Computed values

compound	system	functional	remark	+1/0 CTL referenced to the VBM of amorphous HfO2 [eV]	E_c − E(+1/0), amorphous HfO2 [eV]	+1/0 CTL referenced to the VBM of amorphous SiO2 [eV]	E_c − E(+1/0), amorphous SiO2 [eV]
interstitial H near the interface of amorphous HfO2 on amorphous SiO2	0.5 Å into the amorphous SiO2 from interface 2, bonded to 1 O at charge +1, bonded to 1 Si at charge -1	HSE06	one site in one model; one charge is only metastable; the H stays a proton, with its electrons on the stack's own atoms; this method missed its lab check	5.59	-0.03	6.06	1.41